Calculated properties

| Crystal | Symmetry | System | Theory | Remark | ²⁷Al Fermi contact coupling A_iso [MHz] | ²⁷Al dipolar hyperfine coupling b (A_∥ = a_iso + 2b) [MHz] |
|---|---|---|---|---|---|---|
| wurtzite AlN | P63mc | pair made of an Al vacancy and a substitutional Si impurity at the Al site, charge 0, spin 1, about C1 symmetry, nucleus: Al with 4 N at 1.87 to 1.89 Å, 1.89 Å from the atom with the most spin | r2SCAN on HSE06 geometries | the isotropic part lacks core polarization | -12.6 | 0.62 |